Computed values

We ran DFT (PBE) on PbSnSeTe (space group P4/mmm, #123) (+3% uniaxial strain along [100]) and found that its lattice constant c is 6.309 Å, its density is 6.922 g/cm³, its mean distance to the nearest neighbour is 3.155 Å, its shortest distance from Pb to its first shell of neighbours is 3.155 Å, its longest distance from Pb to its first shell of neighbours is 3.183 Å and its mean transverse strain is -0.890 %.
We ran DFT (PBE) on Sc7InN8 (space group C2/m) and found that its lattice constant a is 10.62 Å, its lattice constant b is 3.212 Å, its lattice constant c is 11.12 Å, its density is 4.814 g/cm³, its mean distance to the nearest neighbour is 2.236 Å and its β of the conventional cell is 99.88 °.